## CsAlP2Se3S4 (space group C2)
r²SCAN+rVV10 results
formation energy from the elements: -0.69 eV per atom

## tetragonal RhCoTi<sub>6</sub> (space group I4/mmm, tetragonal)
r²SCAN results
stiffness coefficient c<sub>11</sub>: 218 GPa
stiffness coefficient c<sub>12</sub>: 113 GPa
stiffness coefficient c<sub>13</sub>: 104 GPa
stiffness coefficient c<sub>33</sub>: 182 GPa
stiffness coefficient c<sub>44</sub>: 85.2 GPa
stiffness coefficient c<sub>66</sub>: 86.7 GPa